clean TiN(100) surface, surface Ti atom (bonded to 5 N, and to O of the adsorbate; 0.1 Å above the adsorbate-free surface's top heavy atom) beside intact adsorbed NO, coverage 0.86 per nm² by r2SCAN ΔSCF on r2SCAN+rVV10 geometries (remark: its lab check passed, but had no case like this; its calibration, in a metal, may not carry over) -> core-level Ti 2p3/2 binding energy (from the Fermi level, calibrated to one measured line) 455.28 eV
clean C54-TiSi2(001), surface Ti atom (bonded to 8 Si, and to C of the adsorbate; level with the adsorbate-free surface's top heavy atom) beside reacted GaEt3 (split into C4H10Ga (on Si and Ti) and C2H5 (on Si and Ti)), coverage 0.64 per nm² by RPBE ΔSCF on r2SCAN+rVV10 geometries (remark: its lab check passed, but had no case like this; the thin slab distorts; the surface is metastable, as it has a lower form; its calibration, in a metal, may not carry over; other products may be lower) -> core-level Ti 2p3/2 binding energy (from the Fermi level, calibrated to one measured line) 453.76 eV